DFT results

| Crystal | System | Functional | Remark | Result |
|---|---|---|---|---|
| vacuum-separated HfO2 (110) slab containing 8 cation layers and constructed from the monoclinic structure (space group P21/c) | H2O coverage of 4 per 38 Å² on each side | r2SCAN+rVV10 | not checked against measurements | distance between cation planes 1 and 2, counting inward from the surface (average of top and bottom faces) 1.536 Å; distance between cation planes 2 and 3, counting inward from the surface (average of top and bottom faces) 2.073 Å; distance between cation planes 3 and 4, counting inward from the surface (average of top and bottom faces) 1.527 Å; distance between cation planes 4 and 5, counting inward from the surface (average of top and bottom faces) 2.087 Å |
| vacuum-separated ZrO2 (-101) slab containing 8 cation layers and constructed from the monoclinic structure (space group P21/c) | +3% in-plane biaxial strain, unpassivated | r2SCAN+rVV10 | not checked against measurements | distance between cation planes 1 and 2, counting inward from the surface (average of top and bottom faces) 1.670 Å; distance between cation planes 2 and 3, counting inward from the surface (average of top and bottom faces) 1.809 Å; distance between cation planes 3 and 4, counting inward from the surface (average of top and bottom faces) 1.929 Å; distance between cation planes 4 and 5, counting inward from the surface (average of top and bottom faces) 1.816 Å |
| suspended 13-cation-layer-thick TiO2 membrane cut parallel to the (110) plane of anatase (I41/amd) | pristine surface | r2SCAN+rVV10 | not checked against measurements | distance between cation planes 1 and 2, counting inward from the surface (average of top and bottom faces) 0.779 Å; distance between cation planes 2 and 3, counting inward from the surface (average of top and bottom faces) 1.657 Å; distance between cation planes 3 and 4, counting inward from the surface (average of top and bottom faces) 1.147 Å; distance between cation planes 4 and 5, counting inward from the surface (average of top and bottom faces) 1.449 Å; distance between cation planes 5 and 6, counting inward from the surface (average of top and bottom faces) 1.275 Å; distance between cation planes 6 and 7, counting inward from the surface (average of top and bottom faces) 1.353 Å |
| isolated slab with 2 metal-atom layers built from bulk ferroelectric Pca21 Hf0.5Zr0.5O2 in the (001) orientation | polarization along the c axis, alternating Hf/Zr layers, OH⁻ added to the positive side and H⁺ to the negative side, 1 of each per 26 Å² surface cell | r2SCAN+rVV10 | not checked against measurements; it may have no barrier to the lower form; only metastable | cation interlayer distance d_1,2, counted from the positive polar face 2.382 Å |
| wurtzite GaN (0001) slab model (space group P63mc, 10 cation layers, no substrate) | OH⁻/H⁺ adsorbed on the positive/negative polar surface, 3 of each per 2×2 supercell of area 35 Å² | r2SCAN+rVV10 | not checked against measurements | cation interlayer distance d_1,2, counted from the positive polar face 2.590 Å; cation interlayer distance d_2,3, counted from the positive polar face 2.593 Å; cation interlayer distance d_3,4, counted from the positive polar face 2.592 Å; cation interlayer distance d_4,5, counted from the positive polar face 2.592 Å; cation interlayer distance d_5,6, counted from the positive polar face 2.593 Å; cation interlayer distance d_6,7, counted from the positive polar face 2.593 Å |
| a free-standing (01-12) film of 8 cation layers cut from α (corundum, R-3c) Al2O3 | indexed on a 4.8 × 4.8 × 13.0 Å cell, bare | r2SCAN+rVV10 | not checked against measurements | distance between cation planes 1 and 2, counting inward from the surface (average of top and bottom faces) 1.277 Å; distance between cation planes 2 and 3, counting inward from the surface (average of top and bottom faces) 2.116 Å; distance between cation planes 3 and 4, counting inward from the surface (average of top and bottom faces) 1.402 Å; distance between cation planes 4 and 5, counting inward from the surface (average of top and bottom faces) 2.060 Å |
| wurtzite ZnO (0001) slab model (space group P63mc, 6 cation layers, no substrate) | (2×2) surface cell of 36 Å², Cl⁻ added to the positive face and H⁺ to the negative face, 2 of each | r2SCAN+rVV10 | not checked against measurements | cation interlayer distance d_1,2, counted from the positive polar face 2.630 Å; cation interlayer distance d_2,3, counted from the positive polar face 2.605 Å; cation interlayer distance d_3,4, counted from the positive polar face 2.609 Å; cation interlayer distance d_4,5, counted from the positive polar face 2.609 Å; cation interlayer distance d_5,6, counted from the positive polar face 2.614 Å |
| a free-standing (100) film of 2 cation layers cut from rutile (P42/mnm) SnO2 | bare | r2SCAN+rVV10 | not checked against measurements | distance between cation planes 1 and 2, counting inward from the surface (average of top and bottom faces) 2.408 Å |
| isolated slab of 10 cation layers cut parallel to the (010) plane of β-Ga2O3 (space group C2/m) | indexed with a = 12.2 Å, b = 3.0 Å, c = 5.8 Å, coverage of 10 H2O per 69 Å² on each surface | r2SCAN+rVV10 | not checked against measurements | distance between cation planes 1 and 2, counting inward from the surface (average of top and bottom faces) 1.558 Å; distance between cation planes 2 and 3, counting inward from the surface (average of top and bottom faces) 1.505 Å; distance between cation planes 3 and 4, counting inward from the surface (average of top and bottom faces) 1.532 Å; distance between cation planes 4 and 5, counting inward from the surface (average of top and bottom faces) 1.509 Å; distance between cation planes 5 and 6, counting inward from the surface (average of top and bottom faces) 1.529 Å |
| a free-standing (10-10) film of 6 cation layers cut from wurtzite (P63mc) AlN | at -2% biaxial strain, bare | r2SCAN+rVV10 | not checked against measurements | distance between cation planes 1 and 2, counting inward from the surface (average of top and bottom faces) 2.657 Å; distance between cation planes 2 and 3, counting inward from the surface (average of top and bottom faces) 2.710 Å; distance between cation planes 3 and 4, counting inward from the surface (average of top and bottom faces) 2.717 Å |
| a free-standing (10-10) film of 2 cation layers cut from hexagonal (P-3m1) La2O3 | indexed on a 3.9 × 3.9 × 6.1 Å cell, bare | r2SCAN+rVV10 | not checked against measurements; it may have no barrier to the lower form; only metastable | distance between cation planes 1 and 2, counting inward from the surface (average of top and bottom faces) 3.352 Å |
| a free-standing (110) film of 10 cation layers cut from rock salt (Fm-3m) MgO | 2×2 cell, with 2 × (O replaced by NH) on each face per 50 Å² cell | r2SCAN+rVV10 | not checked against measurements; sensitive to the arrangement of H | d_1,2 (cation layers numbered from the higher-E_vac surface) 1.302 Å; d_2,3 (cation layers numbered from the higher-E_vac surface) 1.564 Å; d_3,4 (cation layers numbered from the higher-E_vac surface) 1.448 Å; d_4,5 (cation layers numbered from the higher-E_vac surface) 1.496 Å; d_5,6 (cation layers numbered from the higher-E_vac surface) 1.469 Å; d_6,7 (cation layers numbered from the higher-E_vac surface) 1.497 Å |